| Formula | Space group | Theory | D_calc [g/cc] | Mean nearest-neighbour (NN) spacing [angstrom] | a [angstrom] | Smallest separation between any tungsten atom and another atom [angstrom] | experimental value |
|---|---|---|---|---|---|---|---|
| WP2 | Pa-3 | r²SCAN | 7.877 | 2.334 | 5.918 | 2.485 | WP2 (phase not stated): density = 9.17 g/cm³ (X-ray) |